First-principles data

Within r2SCAN+rVV10, the etch step (*O)3Si(CF3) + HCl(g) → (*O)2SiCl(CF3) + *OH (HCl breaking the Si-O back bond) on α-cristobalite SiO2(101) slab terminated by 4.9 single Si–OH groups per nm² of surface (1.63 nm² supercell) (remark: charges from the smooth valence density) is found to have a total Bader charge of the atoms that came from the gas (at the transition state) of -0.03 e and a total Bader charge of the atoms that came from the gas (with the products adsorbed) of -0.05 e.